Computed values

We ran BLYP on Ta2Pt2SiGe (space group No. 31) and found that its calculated band gap is 0.00 eV.

We ran GLLB-SC on Mg2Cd2HgSeTe4 (space group No. 5) and found that its harmonic mean of the directional hole effective masses is 0.349 mₑ.

When Y2Pt6P (10-11) (space group No. 166) (14.0 Å thin film) is calculated with HISS, the electronic DOS in a window of about ±0.2 eV centered on the Fermi energy is 0.285 states/eV per atom.

When a 2D sheet of TiP2O6F2 (space group No. 164) (thickness 1 layer) is calculated with r2SCAN+D3(BJ), the enthalpy of formation is -2.77 eV/atom.

When Y2Sc2CSb2 (100) (space group No. 139) (6.7 Å thin film) is calculated with DFT (r2SCAN), the electronic DOS in a window of about ±0.2 eV centered on the Fermi energy is 0.691 states/eV per atom.

We ran vdW-DF3-opt1 on half-Heusler TiIrAs (space group No. 216) and found that its CBM effective mass is 0.21 mₑ.

We ran DFT (r2SCAN) on neutral Ar at an interstitial site in Sc3NiAl5 (space group No. 157) (27-atom cell, chemical potentials of the pure elements) and found that its energy of formation is 6.72 eV.

We ran r2SCAN+D4 on Cu2O (311) (space group No. 224) (7.6 Å thin film) and found that its conduction band minimum below the vacuum level is 5.19 eV. Experiment gives Cu2O (Pn-3m) an electron affinity of 3.1 eV (approximate value).

When an Al substitutional on Zn (next to 3 S and 1 Te) in Zn4SSeTe2 (space group No. 160) (sublattice concentration 1/16) is calculated with DFT (PBEsol) (remark: doubtful), the substitutional energy is 0.73 eV.

We ran DFT (PBEsol) on a neutral In-on-Bi antisite in InBiO4 (space group P2/c) (24-atom cell, from the pure elements) and found that its energy of formation is 1.60 eV.

When MgY2Zn2Cd2 (space group No. 12) is calculated with DFT (PBEsol), the bulk modulus is 66 GPa.

When Ta2Mo5 (space group R-3m) is calculated with r2SCAN+SOC, the average volume per atom is 16.2 Å³ per atom.

When a (100) surface slab of PdZrAs2 (~8 Å thick, indexed on the ordered crystal's axes, outermost Pd replaced by Zn) is calculated with DFT (r2SCAN) (remark: doubtful), the work function φ is 4.63 eV.

When the (100) surface of La2TaN3O (space group Immm) (7.9 Å film) is calculated with hybrid DFT (HSE06), the ionization potential (IP) is 3.41 eV.

We ran HISS on Mn3Fe2Co2 (11-20) (space group No. 166) (4.8 Å thin film) (remark: doubtful) and found that its calculated band gap is 0.00 eV.

We ran PET-OMAD-S (machine-learned potential) on In3Ga2P5 (space group No. 119) and found that its min. optical phonon freq. at Γ (imag. as negative) is 53.57 1/cm.

When Hf2Ru (110) (space group No. 123) (9.1 Å thin film) is calculated with DFT (LDA) (remark: doubtful: it includes the strain energy of another functional's geometry), the E_surf is 2.30 J m-2.

When RhCoCuAl3 (space group No. 38) is calculated with MS-B86bl, the electronic DOS in a window of about ±0.2 eV centered on the Fermi energy is 0.507 states/eV per atom.

We ran HISS+SOC on HgBi2 (10-10) (space group No. 164) (3.9 Å thin film) (remark: doubtful) and found that its work function φ is 4.28 eV.

We ran HSEsol on a (110) surface slab of TiCo2Si (thickness ≈ 8 Å, Fe substituted for the outermost Co) and found that its work function φ is 4.62 eV.

We ran hybrid DFT (HSE06) on Ag8Sn (space group No. 139) and found that its average volume per atom is 18.3 Å³ per atom.

When the (110) surface of Sc2SbTe (space group P4/mmm) (14.5 Å film) is calculated with sX-LDA, the calculated band gap is 0.00 eV.

When a neutral Si-on-Ge antisite (site 4 of 7) in Ge7Si3 (space group Cm) (30-atom cell) is calculated with DFT (LDA), the calculated widest gap in the density of states around EF is 0.365 eV and the calculated HOMO-LUMO energy gap ΔEHL is 0.365 eV.

We ran HSE12s on ScFeSi (100) (space group No. 129) (7.8 Å thin film) and found that its calculated band gap is 0.00 eV.